Ag<sub>7</sub>CuI<sub>8</sub> (F-43m) by r2SCAN+rVV10 => bulk modulus B<sub>0</sub> 34 GPa
MgMoTeO<sub>6</sub> (P2<sub>1</sub>2<sub>1</sub>2) by a fit to the RPA's screening (on r2SCAN's bands) => reciprocal screening length 1.36 Å⁻¹